First-principles data

[HSE06 ΔSCF on r2SCAN+rVV10 geometries] 2×1-reconstructed Si(100) slab with both atoms of every dimer singly F-terminated, Cl atom (bonded to Ta; Cl-Ta 2.23 Å) of intact adsorbed TaCl5, areal coverage of 0.85 per square nanometer (remark: its lab check passed, but had no case like this; less sure, as electrons probably drifted into a level that the hole pulls down): E_B(Cl 2p3/2) (adsorbate-free surface E_vac = 0, calibrated to one experimental line) = 205.80 eV
[DD-RSH-CAM] 3R-MoS2 in R3m, Si on S's site, on the 3a site with 3 Mo neighbours at a mean 2.40 Å (remark: a lower state may be missing): full width at half maximum of the emission band at 300 K for electron capture at charge 0 = 0.20 eV
[r2SCAN+rVV10] a free-standing (001) film of 6 cation layers cut from monoclinic (P21/c) ZrO2, 2×1 cell, bare, doped with 1 N for O and 1 F for O per 54 Å² cell, dopants in the middle layers (remark: not checked against measurements): solution energy of N taking up HF and NH₃ and giving off H₂O = 1.829 eV per N, magnitude of the doping-induced change in the vacuum-level step = 0.13 eV
[r2SCAN meta-GGA] amorphous In-Ga-O with In:Ga = 1:2, O atom (bonded to 2 In and 2 Ga at 1.85 to 2.37 Å), defect-free quenched configuration #3 (remark: such values missed their lab check; a learned potential made the glass; the sign means little, as η is near 1): ¹⁷O QCC (C_Q) = 1.74 MHz, asymmetry η_Q of the quadrupole coupling tensor = 0.99